| formula | symmetry | measured | theory | superconducting temperature by anisotropic Eliashberg theory [K] |
|---|---|---|---|---|
| NbO | #221 | superconducting temperature 1.25 K (NaCl type, highest for the substance) | anisotropic Eliashberg theory in PBEsol | 1.8 |
| GaRhY | #62 | - | anisotropic Eliashberg theory in PBEsol | 1.3 |
| CaMg4Ga2 | P42/mnm | - | anisotropic Eliashberg theory in PBEsol | 3.0 |
| Ho2NiSi | #38 | - | anisotropic Eliashberg theory in PBEsol | 0.2 |
| CoIn3 | #136 | - | anisotropic Eliashberg theory in PBEsol | 0.0 |
| As2SeY3 | #71 | - | anisotropic Eliashberg theory in PBEsol | 0.0 |
| rock-salt CTa | - | superconducting temperature 10 K (face-centred cubic) | anisotropic Eliashberg theory in PBEsol | 7.6 |
| BZr | #166 | BZr (Fm-3m): superconducting temperature 3.4 K | anisotropic Eliashberg theory in PBEsol | 0.0 |
| SmPtGa | Pnma | - | anisotropic Eliashberg theory in PBEsol | 0.8 |
| Al3Ti2Zn3 | #47 | - | anisotropic Eliashberg theory in PBEsol | 0.0 |
| hexagonal GePd2 | #189 | - | anisotropic Eliashberg theory in PBEsol | 0.0 |
| Br3La4P2 | #164 | - | anisotropic Eliashberg theory in PBEsol | 0.4 |
| MgN4Ti3 | #65 | - | anisotropic Eliashberg theory in PBEsol | 3.7 |
| CuRhV6 | #200 | - | anisotropic Eliashberg theory in PBEsol | 1.6 |
| Ti3AlC4 | Pm-3m | - | anisotropic Eliashberg theory in PBEsol | 0.7 |
| In2S | #164 | - | anisotropic Eliashberg theory in PBEsol | 5.3 |